Ir3Ge2 [Cmcm], (130) surface by DFT-r2SCAN => E_ads of H2O (r2SCAN) -0.73 eV, E_ads of NH3 (r2SCAN) -1.33 eV, adsorption energy of H2O relative to that of NH3 at the r²SCAN level 0.60 eV
hexagonal RuIr (0001) [P-6m2], slab: large by DFT-r2SCAN => E_ads of H2O (r2SCAN) -0.61 eV, E_ads of NH3 (r2SCAN) -1.14 eV, adsorption energy of H2O relative to that of NH3 at the r²SCAN level 0.54 eV
tetragonal Ni4Pt2P (112) [P4/mmm], slab: large by DFT-r2SCAN => E_ads of H2O (r2SCAN) -0.60 eV, E_ads of NH3 (r2SCAN) -1.13 eV, adsorption energy of H2O relative to that of NH3 at the r²SCAN level 0.52 eV
trigonal CoNi2 (0001) [P-3m1], slab: large by DFT-r2SCAN => E_ads of H2O (r2SCAN) -0.37 eV
orthorhombic LaRh2Si (010) [Cmcm], slab: large by DFT-r2SCAN => E_ads of H2O (r2SCAN) -0.61 eV, E_ads of NH3 (r2SCAN) -0.84 eV, adsorption energy of H2O relative to that of NH3 at the r²SCAN level 0.23 eV
rhombohedral Cu15O8 (10-11) [R-3m], slab: large by DFT-r2SCAN => E_ads of H2O (r2SCAN) -0.79 eV, E_ads of NH3 (r2SCAN) -1.24 eV, adsorption energy of H2O relative to that of NH3 at the r²SCAN level 0.45 eV
rhombohedral Ir5Si3 [R-3m], slab: large by DFT-r2SCAN => E_ads of H2O (r2SCAN) -0.52 eV